Crystal, Symmetry, Case, Method, ²⁵Mg NQCC [MHz], N↑ − N↓ in the atom's Voronoi cell [electrons]
MgO, Fm-3m, "F on O's site next to N on O's site, charge +1, spin 1/2, about C2 symmetry, nucleus: Mg with 5 O at 2.05 to 2.11 Å and 1 N at 2.17 Å, 2.17 Å from the atom with the most spin, mean of 2 alike", r²SCAN on HSE06 geometries, 1.67, 0.032